{"compound": "FeSeS", "space_group": "P21212", "system": "2 + 2 superlattice", "method": "DFT (PBEsol)", "average distance from Se to its 4 nearest neighbors [angstrom]": 2.350}